We ran r²SCAN+rVV10//rev-vdW-DF2 on NH2 adsorbed on the Mo(110) surface precovered with 1.7 × 10^14 (CH3)3CN/cm² (periodic surface cell of 1.75 square nanometres) (remark: the same calculation in rev-vdW-DF2 missed its lab check on clean surfaces; the clean surface's cell may differ in width) and found that its ΔΔE_ads vs. clean surface (positive = weaker binding) is -0.01 eV.
We ran r²SCAN+rVV10//rev-vdW-DF2 on PF3 adsorbed on Ru(0001) precovered with 7.5 O per nm² (1.59 nm² cell) (remark: the same calculation in rev-vdW-DF2 missed its lab check on clean surfaces; the clean surface's cell may differ in width) and found that its ΔΔE_ads vs. clean surface (positive = weaker binding) is 0.21 eV.